Simulation summary

Formula  Symmetry  Theory  Δn  Refr. index
thortveitite-type Ca2As2O7  C2/m  PBE0, of the electrons alone, at long wavelengths  0.034  1.657
BaBi₂O₆  P3̄1m  r²SCANh, of the electrons alone, at long wavelengths  0.265  1.937